First-principles data

Compound	Symmetry	System	Functional	Remark	Result
CuTi2Sb3	P-4m2	[100], [001] shear strain component = +1.8%	mBEEF	-	electronic DOS in a window of about ±0.2 eV centered on the Fermi energy 0.731 states/eV per atom
NiAg7	I4/mmm	-	EAM (force field)	without LO-TO splitting	maximum zone-center phonon frequency (no LO-TO splitting) 185 1/cm